DFT (PBEsol) predicts that Mg2HfO4 (No. 12) has a ⟨ε∞⟩ of 3.449 and a polarization-averaged long-wavelength refractive index of 1.857. DD-PBE0 predicts that Cs2Cd3Zr2S8 (No. 2) has a calculated band gap Eg of 3.94 eV. DFT (PBEsol) gives Sc2ZnGeO6 (No. 146) a static k value of 19.4. hybrid DFT (HSE06) gives RhSn (No. 194) an electronic DOS in a window of about ±0.2 eV centered on the Fermi energy of 0.295 states/eV per atom.